orthorhombic KBe4As2Se2 (Amm2, no. 38); rev-vdW-DF2; calculated electronic band gap 0.00 eV
MgGeO2(OH)2 (Pm); r²SCAN; calculated electronic band gap 4.17 eV
fluorite-type GdH2; r²SCAN; calculated electronic band gap 0.00 eV
monoclinic NbSe2Br2 (C2/m, no. 12); DD-r²SCANH with spin-orbit coupling; calculated electronic band gap 2.04 eV
tetragonal Mg4Ni2SiO8 (I4/mmm, no. 139); HSE06; calculated electronic band gap 4.89 eV
orthorhombic CdMnOF2 (Cmcm, no. 63); r²SCAN+U; calculated electronic band gap 1.16 eV
monoclinic NaCaSbO4 (P2/m, no. 10); r²SCAN; calculated electronic band gap 2.85 eV
monoclinic CsCoCl4 (C2/c, no. 15); r²SCAN+rVV10; calculated electronic band gap 1.76 eV
orthorhombic CsYMgTe2Se (Cmcm, no. 63); HSE06; calculated electronic band gap 2.47 eV
UFe2Si2 (I4/mmm), no spin; r²SCAN; calculated electronic band gap 0.00 eV [experiment: UFe2Si2 (ThCr2Si2 type, I4/mmm): band gap 0 eV (a metal, no gap)]
tetragonal ThCo2Ge2 (I4/mmm, no. 139); PBE; calculated electronic band gap 0.00 eV
trigonal TlBa2SbO6 (P-3m1, no. 164); r²SCAN; calculated electronic band gap 1.32 eV